Calculated properties

With hybrid DFT (HSE06), we obtain for Si incorporated on the N sublattice in GaN (gallium mononitride) (charge 0, spin 1/2, about C1 symmetry, nucleus: Ga with 3 N at 1.91 to 1.93 Å and 1 Si at 2.31 Å, 2.31 Å from the atom with the most spin) (remark: the isotropic part lacks core polarization) a ⁶⁹Ga isotropic hyperfine coupling of 206 MHz and a dipolar hyperfine coupling T(⁶⁹Ga) (A∥ = A_iso + 2T) of 68.2 MHz.